First-principles data

| compound | space group | case | functional | remark | result |
|---|---|---|---|---|---|
| indium calcium germanide In2CaGe | No. 225 | - | r²SCAN | - | density 5.594 g/cm^3; mean nearest-neighbor separation 3.208 Å; cell length a 7.408 Å; avg. NN distance at the In site (8 neighbors) 3.208 Å |
| strontium gold arsenide SrAuAs | No. 187 | (0001) plane strained biaxially by +2.4%, remaining dimensions unchanged | PBEsol | - | N(E) within ~0.2 eV of E_F 0.062 states/eV per atom; elastic strain energy 17.08 meV per atom; mean in-plane stress (negative in compression) 4.528 GPa |
| Sc3CoAg2 intermetallic | No. 123 | - | PBEsol | - | ΔH_f -0.31 eV per atom |
| NiPdAu7 intermetallic | No. 162 | - | EAM (force field) | - | compression modulus 169 GPa |
| CeTeF | P4/nmm | - | PBEsol | - | density 7.303 g/cm^3; mean nearest-neighbor separation 2.768 Å; cell length a 4.149 Å; c lattice constant 7.575 Å; avg. NN distance at the Te site (13 neighbors) 3.403 Å |
| Y2Hf3ZrRh6 | I4mm | - | r²SCAN | - | mean atomic volume 18.3 A^3/atom |
| BeZnSi2P4 | No. 5 | - | r²SCAN | - | cell length a 7.409 Å; lattice parameter b 10.35 Å; c lattice constant 5.240 Å; density 2.975 g/cm^3; mean nearest-neighbor separation 2.229 Å |
| HfMn2Ga4 | Immm | - | r²SCAN | doubtful | ΔH_f -0.23 eV per atom |